Computed values

Pb2ZrTiO6 in P4mm, N substituting for O (next to 1 Ti), 16.7% N by LDA -> net spin moment of the cell 1 μB, largest spin moment on one atom 0.681 μB
Ba<sub>2</sub>Pd<sub>4</sub>BiAs<sub>3</sub> in I4mm, No. 107 by r2SCAN -> density of states within about 0.4 eV of the Fermi level 0.514 states/eV per atom
GeAsSe, neutral Ge vacancy (site 2 of 2) in a sheet, 24-atom cell by rSCAN -> electron affinity 4.50 eV
(110)-oriented chalcopyrite silver gallium disulfide surface, 4.0 Å thin film by HSE06@PBE -> electron affinity 3.46 eV